Calculated properties

DFT-PBEsol run on Cs2Mg2KTlTe4 (Cm) (remark: doubtful: the cell and its end members may not have kept one structure) finished: ΔH_mix relative to CsMgTlTe2 (C2/m) and CsMgKTe2 (C2/m) = 4.444 meV per atom